Simulation summary

| formula | space group | functional | remark | heat of formation [eV/atom] |
|---|---|---|---|---|
| ordered W0.5Mo0.5Se0.25S1.75 | P1 | LDA | doubtful: it includes the strain energy of another functional's geometry | -1.00 |